First-principles data

With HSE06 on r2SCAN+rVV10 geometries, we obtain for the parallel AbC BccB stacking of a GaSe-prototype InS layer on a ZrSe2 layer (sites lettered from the bottom, anions in capitals, strained to a common lattice) (remark: not checked against measurements) a valence band maximum relative to the vacuum above (at Γ) of -6.316 eV, a share of the valence band maximum on layer 1 from the bottom of 100 %, a share of the valence band maximum on layer 2 from the bottom of 0.00 %, a conduction band minimum relative to the vacuum above (at M) of -5.012 eV, a share of the conduction band minimum on layer 1 from the bottom of 99 % and a share of the conduction band minimum on layer 2 from the bottom of 1 %.